DFT results

Compound  Symmetry  System  Theory  Remark  Result
ScGe2SbS5  -  atomically thin sheet, -1% uniaxial strain along the shortest lattice vector  PBE  -  strain energy -0.789 meV atom⁻¹; σ2D (uniaxial, tensile positive) -0.840 N/m
ordered Sn0.5Ge0.5  F-43m, cubic  -  LDA  -  formation energy per atom 0.03 eV atom⁻¹
YSc2In2N5  R3m  -  PBEsol  -  formation energy per atom -1.12 eV atom⁻¹
ordered Ta0.4Nb0.6P  C2/m, monoclinic  -  PBEsol  -  electronic DOS in a window of about ±0.2 eV centered on the Fermi energy 0.617 states/eV per atom
ZrTaSiN  R3m, rhombohedral  -  r2SCAN  -  electronic DOS in a window of about ±0.2 eV centered on the Fermi energy 0.230 states/eV per atom; Fermi-surface average of vF 3.706 10⁵ m/s
intermetallic BaSrCa2Sn2  Pmn2_1, orthorhombic  shear strain of +5.4% between the [001] and [100] directions  LDA  doubtful: the gap is so narrow that the bands may be inverted  electron effective mass m* 0.18 m_0
diplatinum silicide  Fm-3m, cubic  -  r2SCAN  -  min. optical phonon freq. at Γ (imag. as negative) 161.8 cm^-1
platinum palladium silicide PtPdSi2  Pmn2_1, orthorhombic  -  r2SCAN  -  formation energy per atom -0.61 eV atom⁻¹